{"compound": "tetragonal AgSn4Sb5", "space_group": "I4/mmm", "system": "(100) face, 8.5 Å film", "method": "HSE", "calculated band-gap energy [eV]": 0.0}
{"compound": "monoclinic Pt4Au", "space_group": "C2/m", "method": "HSE", "calculated band-gap energy [eV]": 0.0}
{"compound": "tetragonal Cs2NbCl4I2", "space_group": "I4/mmm", "system": "(100) face, 15.4 Å film", "method": "HSE", "calculated band-gap energy [eV]": 0.0}
{"compound": "LaSn", "system": "thin film exposing the (001) face, about 13 Å thick, with Ba for the outermost La", "method": "HSE", "calculated band-gap energy [eV]": 0.0}
{"compound": "orthorhombic NbCoB2", "space_group": "Pnma", "method": "rMS-RPBEl", "calculated band-gap energy [eV]": 0.0}
{"compound": "tetragonal LuPt5As", "space_group": "P4/mmm", "method": "WC", "calculated band-gap energy [eV]": 0.0}
{"compound": "rhombohedral ordered In0.6Al0.4Sb", "space_group": "R3m", "system": "(11-20) face, 6.8 Å film", "method": "TASK", "calculated band-gap energy [eV]": 0.8}
{"compound": "orthorhombic Ca3PbH2", "space_group": "Cmcm", "system": "(110) face, 13.9 Å film", "method": "r²SCAN", "calculated band-gap energy [eV]": 0.2}
{"compound": "Ni3PdAu3In2", "space_group": "Cm", "method": "r²SCAN", "calculated band-gap energy [eV]": 0.0}
{"compound": "triclinic BiTeSeCl4", "space_group": "P-1", "method": "evGW0@PBEsol", "calculated band-gap energy [eV]": 2.6}
{"compound": "orthorhombic La2WO6", "space_group": "Pmn21", "system": "(010) face, 8.8 Å film", "method": "TASK", "calculated band-gap energy [eV]": 4.0}
{"compound": "tetragonal ordered Sn0.8Ge0.2Te", "space_group": "I4", "system": "(100) face, 14.7 Å film", "method": "GGA-PBEsol", "calculated band-gap energy [eV]": 0.4}